DFT results

crystal  functional  remark  D_0 [eV]
gas-phase Rh(CO)(NO) fragmentation yielding Rh(NO) and CO  r²SCAN-D4//ωB97X-D3(BJ)  not checked against measurements  2.37